Si3Ge (P-4m2) at a substitutional Sb doping level of 1.5×10²¹/cm³ (12.5% of Ge positions), ordered alloy, periodic dopants in charge state q = 0, undoped lattice parameters from r2SCAN
functional: r²SCAN
remark: not checked against measurements; rough, as the carriers share unlike valleys
⟨Δa/a⟩ expected on full cell relaxation: 0.394 %
Δc/c upon cell relaxation: 0.515 %
stress-free strain perpendicular to c: 0.333 %
Δa/a per unit doping concentration: 2.61 Å3
calculated band gap change due to dopant-induced lattice strain alone: 0.017 eV

heavily In-doped ZnO (P6₃mc) at a doping level of 8.8×10²⁰ cm⁻³ (2.08% of Zn replaced), periodic charge-neutral doping, pristine r2SCAN lattice constants
functional: r²SCAN
remark: not checked against measurements
⟨Δa/a⟩ expected on full cell relaxation: 0.289 %
Δc/c upon cell relaxation: 0.334 %
stress-free strain perpendicular to c: 0.267 %
Δa/a per unit doping concentration: 3.28 Å3
calculated band gap change due to dopant-induced lattice strain alone: -0.014 eV

SiGe (space group F-43m) doped with 8.7×10²⁰ cm⁻³ C occupying 3.7% of the Si sublattice, ordered alloy, periodic dopants in charge state q = 0, undoped lattice parameters from r2SCAN
functional: r²SCAN
remark: not checked against measurements
⟨Δa/a⟩ expected on full cell relaxation: -0.582 %
Δa/a per unit doping concentration: -6.70 Å3
calculated band gap change due to dopant-induced lattice strain alone: -0.027 eV

bulk SnO2 (P42/mnm) in which Sb substitutes for 4.17 mol% of the Sn (dopant density 1.1×10²¹ cm⁻³), periodic charge-neutral doping, pristine r2SCAN lattice constants
functional: r²SCAN
remark: not checked against measurements
⟨Δa/a⟩ expected on full cell relaxation: 0.184 %
Δc/c upon cell relaxation: 0.229 %
stress-free strain perpendicular to c: 0.161 %
Δa/a per unit doping concentration: 1.60 Å3
calculated band gap change due to dopant-induced lattice strain alone: -0.066 eV

heavily Bi-doped Si3Ge (P-4m2) with 6.25% substitution on the Ge sublattice (7.5×10²⁰ cm⁻³), ordered alloy, periodic dopants in charge state q = 0, undoped lattice parameters from r2SCAN
functional: r²SCAN
remark: not checked against measurements; rough, as the carriers share unlike valleys
⟨Δa/a⟩ expected on full cell relaxation: 0.300 %
Δc/c upon cell relaxation: 0.424 %
stress-free strain perpendicular to c: 0.238 %
Δa/a per unit doping concentration: 3.99 Å3
calculated band gap change due to dopant-induced lattice strain alone: 0.011 eV

GaN (P63mc) with Mg on 2.78% of the Ga sites (1.2×10²¹ cm⁻³), periodic array of neutral dopants, at the undoped r2SCAN lattice
functional: r²SCAN
remark: not checked against measurements
⟨Δa/a⟩ expected on full cell relaxation: 0.099 %
Δc/c upon cell relaxation: 0.120 %
stress-free strain perpendicular to c: 0.088 %
Δa/a per unit doping concentration: 0.81 Å3
calculated band gap change due to dopant-induced lattice strain alone: -0.021 eV

3C polytype of SiC (F-43m) with germanium substituting for 6.25% of the carbon at a dopant density of 3.0×10²¹ cm⁻³, periodic charge-neutral doping, pristine r2SCAN lattice constants
functional: r²SCAN
remark: not checked against measurements
⟨Δa/a⟩ expected on full cell relaxation: 1.719 %
Δa/a per unit doping concentration: 5.69 Å3
calculated band gap change due to dopant-induced lattice strain alone: 0.033 eV

Tl-doped InGaZnO4 (R3m, 11.1% of In sites substituted, 1.4×10²¹ cm⁻³), charge-neutral periodic doped supercell, Ga and Zn in different crystal layers, at the pristine r2SCAN lattice parameters
functional: r²SCAN
remark: not checked against measurements
⟨Δa/a⟩ expected on full cell relaxation: 0.175 %
Δc/c upon cell relaxation: 0.066 %
stress-free strain perpendicular to c: 0.229 %
Δa/a per unit doping concentration: 1.28 Å3
calculated band gap change due to dopant-induced lattice strain alone: -0.017 eV

β-Ga2O3 (space group C2/m) doped with 9.5×10²⁰ cm⁻³ Mo substituting for 2.5% of the Ga, periodic array of neutral dopants, site beside 6 O, at the undoped r2SCAN lattice
functional: r²SCAN
remark: not checked against measurements
⟨Δa/a⟩ expected on full cell relaxation: 0.228 %
lattice strain along a if the cell were freed: 0.247 %
lattice strain along b if the cell were freed: 0.291 %
lattice strain normal to a and b if the cell were freed: 0.145 %
Δa/a per unit doping concentration: 2.39 Å3
calculated band gap change due to dopant-induced lattice strain alone: -0.053 eV

SiGe (space group F-43m) doped with 7.3×10²⁰ cm⁻³ Tl occupying 3.12% of the Ge sublattice, ordered alloy, periodic dopants in charge state q = 0, undoped lattice parameters from r2SCAN
functional: r²SCAN
remark: not checked against measurements
⟨Δa/a⟩ expected on full cell relaxation: 0.282 %
Δa/a per unit doping concentration: 3.85 Å3
calculated band gap change due to dopant-induced lattice strain alone: 0.013 eV

heavily Hf-doped ZnO (P6₃mc) at a doping level of 8.8×10²⁰ cm⁻³ (2.08% of Zn replaced), periodic charge-neutral doping, pristine r2SCAN lattice constants
functional: r²SCAN
remark: not checked against measurements
⟨Δa/a⟩ expected on full cell relaxation: 0.400 %
Δc/c upon cell relaxation: 0.377 %
stress-free strain perpendicular to c: 0.412 %
Δa/a per unit doping concentration: 4.54 Å3
calculated band gap change due to dopant-induced lattice strain alone: -0.017 eV

β-Ga2O3 (space group C2/m) doped with 6.3×10²⁰ cm⁻³ Ta substituting for 1.67% of the Ga, periodic array of neutral dopants, site beside 6 O, at the undoped r2SCAN lattice
functional: r²SCAN
remark: not checked against measurements
⟨Δa/a⟩ expected on full cell relaxation: 0.277 %
lattice strain along a if the cell were freed: 0.235 %
lattice strain along b if the cell were freed: 0.387 %
lattice strain normal to a and b if the cell were freed: 0.210 %
Δa/a per unit doping concentration: 4.37 Å3
calculated band gap change due to dopant-induced lattice strain alone: -0.066 eV

P63mc GaN containing 2.7×10²¹ cm⁻³ of S_N substitutional defects (6.25% of N sites), periodic charge-neutral doping, pristine r2SCAN lattice constants
functional: r²SCAN
remark: not checked against measurements
⟨Δa/a⟩ expected on full cell relaxation: 1.434 %
Δc/c upon cell relaxation: 1.809 %
stress-free strain perpendicular to c: 1.247 %
Δa/a per unit doping concentration: 5.22 Å3
calculated band gap change due to dopant-induced lattice strain alone: -0.307 eV

Si3Ge (P-4m2) at a substitutional Sn doping level of 1.5×10²¹/cm³ (12.5% of Ge positions), ordered alloy, periodic dopants in charge state q = 0, undoped lattice parameters from r2SCAN
functional: r²SCAN
remark: not checked against measurements
⟨Δa/a⟩ expected on full cell relaxation: 0.506 %
Δc/c upon cell relaxation: 0.525 %
stress-free strain perpendicular to c: 0.496 %
Δa/a per unit doping concentration: 3.35 Å3
calculated band gap change due to dopant-induced lattice strain alone: 0.032 eV

SiGe (F-43m) with Al on 3.12% of the Si sites (7.3×10²⁰ cm⁻³), ordered alloy, periodic array of neutral dopants, at the undoped r2SCAN lattice
functional: r²SCAN
remark: not checked against measurements
⟨Δa/a⟩ expected on full cell relaxation: 0.109 %
Δa/a per unit doping concentration: 1.48 Å3
calculated band gap change due to dopant-induced lattice strain alone: 0.005 eV

Si3Ge (P-4m2) at a substitutional Ga doping level of 1.5×10²¹/cm³ (12.5% of Ge positions), ordered alloy, periodic dopants in charge state q = 0, undoped lattice parameters from r2SCAN
functional: r²SCAN
remark: not checked against measurements
⟨Δa/a⟩ expected on full cell relaxation: 0.020 %
Δc/c upon cell relaxation: 0.085 %
stress-free strain perpendicular to c: -0.012 %
Δa/a per unit doping concentration: 0.13 Å3
calculated band gap change due to dopant-induced lattice strain alone: -0.004 eV

P63mc ZnO containing 2.6×10²¹ cm⁻³ of Si_Zn substitutional defects (6.25% of Zn sites), periodic charge-neutral doping, pristine r2SCAN lattice constants
functional: r²SCAN
remark: not checked against measurements
⟨Δa/a⟩ expected on full cell relaxation: 0.182 %
Δc/c upon cell relaxation: -0.039 %
stress-free strain perpendicular to c: 0.293 %
Δa/a per unit doping concentration: 0.69 Å3
calculated band gap change due to dopant-induced lattice strain alone: -0.004 eV

Si:Sb (Fd-3m, [Sb] = 3.9×10²⁰ cm⁻³, 0.781% of Si sites), periodic charge-neutral doping, pristine r2SCAN lattice constants
functional: r²SCAN
⟨Δa/a⟩ expected on full cell relaxation: 0.122 %
Δa/a per unit doping concentration: 3.16 Å3

GaAs (F-43m) at 6.25% C occupancy of the As site (1.4×10²¹ C atoms per cm³), periodic charge-neutral doping, pristine r2SCAN lattice constants
functional: r²SCAN
⟨Δa/a⟩ expected on full cell relaxation: -1.218 %
Δa/a per unit doping concentration: -8.87 Å3

SiGe (space group F-43m) doped with 8.7×10²⁰ cm⁻³ N occupying 3.7% of the Ge sublattice, chemically ordered alloy, ordered neutral dopants, lattice constants fixed at pristine r2SCAN values, dopant site symmetry 3m
functional: r²SCAN
remark: not checked against measurements; another form is close in energy, and other methods may prefer it
⟨Δa/a⟩ expected on full cell relaxation: -0.528 %
Δa/a per unit doping concentration: -6.08 Å3
calculated band gap change due to dopant-induced lattice strain alone: -0.024 eV

Ge:As (Fd-3m, [As] = 6.8×10²⁰ cm⁻³, 1.56% of Ge sites), periodic charge-neutral doping, pristine r2SCAN lattice constants
functional: r²SCAN
remark: rough, as the carriers share unlike valleys
⟨Δa/a⟩ expected on full cell relaxation: 0.186 %
Δa/a per unit doping concentration: 2.72 Å3

GaAs (F-43m) with Sn on 3.12% of the Ga sites (6.9×10²⁰ cm⁻³), periodic array of neutral dopants, at the undoped r2SCAN lattice
functional: r²SCAN
remark: rough, as the carriers share unlike valleys
⟨Δa/a⟩ expected on full cell relaxation: 0.449 %
Δa/a per unit doping concentration: 6.55 Å3

SnO2 (P42/mnm) doped on the Sn site at an atomic ratio Zr/(Zr + Sn) = 3.12% (8.6×10²⁰ cm⁻³), periodic charge-neutral doping, pristine r2SCAN lattice constants
functional: r²SCAN
remark: not checked against measurements
⟨Δa/a⟩ expected on full cell relaxation: 0.074 %
Δc/c upon cell relaxation: 0.067 %
stress-free strain perpendicular to c: 0.078 %
Δa/a per unit doping concentration: 0.86 Å3
calculated band gap change due to dopant-induced lattice strain alone: -0.026 eV

heavily B-doped Si3Ge (P-4m2) with 2.08% substitution on the Ge sublattice (2.5×10²⁰ cm⁻³), ordered alloy, periodic dopants in charge state q = 0, undoped lattice parameters from r2SCAN
functional: r²SCAN
remark: not checked against measurements
⟨Δa/a⟩ expected on full cell relaxation: -0.177 %
Δc/c upon cell relaxation: -0.154 %
stress-free strain perpendicular to c: -0.189 %
Δa/a per unit doping concentration: -7.05 Å3
calculated band gap change due to dopant-induced lattice strain alone: -0.014 eV

SiGe (space group F-43m) doped with 8.7×10²⁰ cm⁻³ Sb occupying 3.7% of the Si sublattice, ordered alloy, periodic dopants in charge state q = 0, undoped lattice parameters from r2SCAN
functional: r²SCAN
remark: not checked against measurements
⟨Δa/a⟩ expected on full cell relaxation: 0.324 %
Δa/a per unit doping concentration: 3.73 Å3
calculated band gap change due to dopant-induced lattice strain alone: 0.015 eV

β-Ga2O3 (space group C2/m) doped with 9.5×10²⁰ cm⁻³ Zr substituting for 2.5% of the Ga, periodic array of neutral dopants, site beside 6 O, at the undoped r2SCAN lattice
functional: r²SCAN
remark: not checked against measurements
⟨Δa/a⟩ expected on full cell relaxation: 0.469 %
lattice strain along a if the cell were freed: 0.533 %
lattice strain along b if the cell were freed: 0.485 %
lattice strain normal to a and b if the cell were freed: 0.389 %
Δa/a per unit doping concentration: 4.93 Å3
calculated band gap change due to dopant-induced lattice strain alone: -0.112 eV

3C-SiC (F-43m) with Ge on 1.56% of the Si sites (7.6×10²⁰ cm⁻³), periodic array of neutral dopants, at the undoped r2SCAN lattice
functional: r²SCAN
remark: not checked against measurements
⟨Δa/a⟩ expected on full cell relaxation: 0.078 %
Δa/a per unit doping concentration: 1.03 Å3
calculated band gap change due to dopant-induced lattice strain alone: 0.002 eV

InAs (space group F-43m) doped with 5.6×10²⁰ cm⁻³ Si occupying 3.12% of the As sublattice, ordered array of charge-neutral dopants, undoped lattice constants from r2SCAN+rVV10
functional: r²SCAN
remark: not checked against measurements
⟨Δa/a⟩ expected on full cell relaxation: -0.030 %
Δa/a per unit doping concentration: -0.55 Å3
calculated band gap change due to dopant-induced lattice strain alone: 0.005 eV

2H-MoSe2 (P63/mmc) with Re on 3.12% of the Mo sites (5.0×10²⁰ cm⁻³), bulk layered crystal, periodic array of neutral dopants, at the undoped r2SCAN+rVV10 lattice
functional: r2SCAN+rVV10
remark: not checked against measurements; rough, as the carriers share unlike valleys
⟨Δa/a⟩ expected on full cell relaxation: -0.082 %
Δc/c upon cell relaxation: -0.128 %
stress-free strain perpendicular to c: -0.060 %
Δa/a per unit doping concentration: -1.63 Å3
calculated band gap change due to dopant-induced lattice strain alone: -0.005 eV

P-doped 2H-MoS2 (P63/mmc) with 1% of S sites substituted (3.7×10²⁰ cm⁻³), layered bulk crystal, periodically repeated neutral dopants, lattice parameters fixed at the undoped r2SCAN+rVV10 values
functional: r2SCAN+rVV10
remark: not checked against measurements
⟨Δa/a⟩ expected on full cell relaxation: -0.095 %
Δc/c upon cell relaxation: -0.469 %
stress-free strain perpendicular to c: 0.092 %
Δa/a per unit doping concentration: -2.57 Å3
calculated band gap change due to dopant-induced lattice strain alone: -0.027 eV

heavily Te-doped GaN (P6₃mc) at a doping level of 9.2×10²⁰ cm⁻³ (2.08% of N replaced), periodic charge-neutral doping, pristine r2SCAN lattice constants
functional: r²SCAN
remark: not checked against measurements
⟨Δa/a⟩ expected on full cell relaxation: 0.845 %
Δc/c upon cell relaxation: 0.950 %
stress-free strain perpendicular to c: 0.793 %
Δa/a per unit doping concentration: 9.23 Å3
calculated band gap change due to dopant-induced lattice strain alone: -0.175 eV

Sb-doped InGaZnO4 (R3m, 25% of Ga sites substituted, 3.1×10²¹ cm⁻³), charge-neutral periodic doped supercell, Ga and Zn in different crystal layers, at the pristine r2SCAN lattice parameters
functional: r²SCAN
remark: not checked against measurements
⟨Δa/a⟩ expected on full cell relaxation: 1.335 %
Δc/c upon cell relaxation: 0.667 %
stress-free strain perpendicular to c: 1.669 %
Δa/a per unit doping concentration: 4.35 Å3
calculated band gap change due to dopant-induced lattice strain alone: -0.138 eV